DFT results

Formula & Symmetry & Theory & γ_surf [J/m2] \\
\hline
(211) cubic Ba₂IrO₆Ta surface & #225 & r2SCAN meta-GGA & 1.58 \\
(102) tetragonal Ag₂BGaSe₄ surface & #82 & r2SCAN meta-GGA & 0.33 \\